## pilsenite (Bi$_4$Te$_3$), gold incorporated on the bismuth sublattice (Au$_{Bi}$) (6-fold site), substitution level 1/16
HSE06 results
calculated energy gap between occupied and unoccupied states: 0.000 eV

## B$_3$Ca$_4$LiN$_6$ in Im$\bar{3}$m, cubic, neutral boron monovacancy (V$_{B}$), simulation box of 28 atoms
r²SCAN results
net spin magnetisation per cell: 1 Bohr magnetons
max. atomic spin moment m$_s$: 0.322 Bohr magnetons

## LaTeSe2O in P4/nmm, (101) surface, 7.9 Å film
BLYP results
remark: doubtful: it includes the strain energy of another functional's geometry
surface energy σ: 0.38 J/m²

## Y₂SnC in P6₃/mmc, hexagonal, (10-10) slab, 15.5 Å thick
vdW-DF3-opt1 results
remark: doubtful: it includes the strain energy of another functional's geometry
surface energy σ: 1.50 J/m²

## VSe in Pnma
SCAN results
remark: doubtful: it includes the strain energy of another functional's geometry
ΔH$_f$: -0.65 eV/atom

## CaF$_6$Mn(001) surface in Fm$\bar{3}$m, cubic, 12.1 Å thick
PBEsol results
electron affinity: 5.85 eV

## orthorhombic beryllium silicon nitride in Pna2$_1$, orthorhombic, niobium incorporated on the silicon sublattice (Nb$_{Si}$), substitution level 1/8
HSE06 results
remark: doubtful: two programs disagree under PBEsol
max. atomic spin moment m$_s$: 0.483 Bohr magnetons

## IrRh2Zn in I-4m2, neutral Rh-on-Zn antisite, 32-atom cell
r²SCAN results
density of electronic states g(E) within roughly 0.4 eV on either side of the Fermi level: 0.801 states/eV per atom

## In3P2As in Cc
HSE06 results
calculated lowest direct bandgap: 1.061 eV

## Y2RhNiAl in Imm2, (100) surface, 8.2 Å film
r²SCAN+rVV10 results
surface energy σ: 1.67 J/m²

## Cu$_2$GeSe$_3$ (copper germanium selenide) in P31m, trigonal, neutral germanium monovacancy (V$_{Ge}$), simulation box of 36 atoms
r²SCAN+SOC results
density of electronic states g(E) within roughly 0.4 eV on either side of the Fermi level: 0.416 states/eV per atom

## Al$_3$Nb$_2$Pt in R$\bar{3}$m, rhombohedral
vdW-DF3-opt2 results
calculated VBM–CBM gap: 0.00 eV

## AsCd$_4$P$_2$Rb in R$\bar{3}$m, rhombohedral
AM05 results
remark: doubtful: it includes the strain energy of another functional's geometry
ΔH$_f$: -0.18 eV/atom

## As$_2$In$_8$P$_5$Sb in Amm2, orthorhombic, neutral indium monovacancy (V$_{In}$) (site 2 of 4), simulation box of 32 atoms
r²SCAN+rVV10 results
calculated energy gap between occupied and unoccupied states: 0.000 eV

## PdPtSi in Cm, monoclinic, neutral palladium monovacancy (V$_{Pd}$) (11-fold site), simulation box of 27 atoms
r²SCAN results
density of electronic states g(E) within roughly 0.4 eV on either side of the Fermi level: 0.197 states/eV per atom

## PbPo in Fm-3m, neutral O interstitial, 32-atom cell, Po-rich
OFR2 results
remark: doubtful: it includes the strain energy of another functional's geometry
energy of formation: -0.02 eV